Simulation summary

We ran r2SCAN+rVV10 on the reaction O-H* + AlCl3 → O-AlCl2* + HCl (first ligand exchange) on hydroxylated monoclinic ZrO2(001), with 7.5 bridging OH per nm² (1.07 nm² cell) (remark: this method missed its lab check on barriers; a higher saddle may lie on the way; a lower path may exist) and found that its activation barrier from the adsorbed state is 0.98 eV, its relative energy of the transition state (zero = separated reactants) is -1.85 eV, its Ea,rev (from an intermediate) is 1.05 eV and its Ea,overall incl. desorption (largest energy increase from any state to a later one) is 0.98 eV.
When the Hf_Ga defect in zincblende GaP (charge 0, spin 1/2, about D2 symmetry, nucleus: Ga with 4 P at 2.35 to 2.37 Å, 3.92 Å from the atom with the most spin, mean of 4 alike) is calculated with PBEsol on HSE06 geometries (remark: the isotropic part lacks core polarization), the ⁶⁹Ga isotropic hyperfine coupling is 244 MHz and the ⁶⁹Ga anisotropic hyperfine parameter b (A∥ = a + 2b) is 3.76 MHz.
We ran LAK on r2SCAN geometries on InP (F-43m) with Sc replacing 3.12% of the In atoms (6.1×10²⁰ cm⁻³) (ordered neutral dopants, r2SCAN+rVV10 lattice parameters of the pristine host, spin-orbit coupling neglected) (remark: not checked against measurements) and found that its valence-band shift ΔEv relative to the undoped crystal, aligned at the host cores is -0.065 eV, its retained spectral weight at the valence band maximum (VBM) is 96 %, its Sc-projected weight of the valence-band edge is 2.3 %, its host-core-aligned shift of the conduction band minimum (CBM) with doping is 0.057 eV, its retained spectral weight at the conduction band minimum (CBM) is 96 % and its scandium character of the conduction band edge is 0.2 %.
We ran r2SCAN+rVV10 on GaN(0001) with 75% of the surface Ga atoms terminated by NH₂ and 25% by NH₃, after adsorption of 3.8 HCl/nm² (surface area of 1.05 nm² per cell) (remark: a rebuilt layer, which a real surface needn't reach; the polar slab has an unscreened field) and found that its mean QTAIM (Bader) atomic charge in the starting surface, surface N subsequently bonded to 1 added H is -1.54 e, its mean net atomic charge (Bader) after modification, surface N with 1 added H neighbors is -1.44 e, its initial mean bond distance to back-bonded Ga neighbours, intact bonds, for surface N that takes up 1 added H is 1.944 Å and its final mean length of surviving N–Ga back bonds at surface N coordinated by 1 added H is 1.947 Å.
When the gas-phase oxygen transfer Ir(Me-amd)(CO)2 + N2O → IrO(Me-amd)(CO)2 + N2 (Me-amd: N,N'-dimethylacetamidinate) is calculated with ωB97M-V//ωB97X-D3(BJ) (remark: this method missed its lab check on transition metals' reaction enthalpies), the 298 K reaction enthalpy is -22.8 kJ/mol, the ΔG_rxn (100 °C, 1 bar) is -22.6 kJ/mol, the ΔG_rxn (200 °C, 1 bar) is -22.9 kJ/mol, the ΔG_rxn (300 °C, 1 bar) is -23.5 kJ/mol and the ΔG_rxn (400 °C, 1 bar) is -24.1 kJ/mol.
When an N atom (in C4H10N; bonded to 2 C, and to 2 Zn of the surface) of the adsorbed product of the step SiH2(NEt2)2 → SiH2(NEt2)* + NEt2* on clean (101̄0) surface of wurtzite ZnO (at a coverage of 0.75/nm²) is calculated with PBEsol ΔSCF on r2SCAN+rVV10 geometries (remark: its lab check passed, but had no case like this; the product may have lower forms), the BE(N 1s) relative to E_vac of the surface prior to adsorption (single-line experimental calibration) is 403.35 eV.
We ran DFT-r2SCAN on an O atom (bonded to 3 In and 1 Ga; 3.21 Å from the defect) at interstitial H (charge +1; as a hydroxyl; nearest metals Ga at 2.4 Å, In at 2.6 Å, Ga at 2.7 Å, In at 2.7 Å and Ga at 2.8 Å) in a-InGaO (In:Ga = 2:1) (remark: not checked against measurements; a learned potential made the glass; without the cell's charged background, about 0.2 eV higher per unit of positive charge; with the core hole its sign may differ) and found that its O 1s binding energy shift without final-state effects, relative to the O average in the defect-free film is 0.28 eV and its defect-induced initial-state shift in the O 1s binding energy of the same atom is 0.10 eV.
When strontium-doped Hf₀.₅Zr₀.₅O₂ in the polar Pca2_1 phase, Sr on 3.12% of cation sites with compensating V_O on 1.56% of O sites ((111)-oriented film at -3% biaxial strain, single Zr₁₆Hf₁₅SrO₆₃ special quasirandom structure, lowest unconstrained polarization-switching path found for 32 formula units) is calculated with HSE06 on r2SCAN+rVV10 geometries (remark: not checked against measurements), the energy barrier to polarisation reversal, ΔEb is 24.7 meV per formula unit.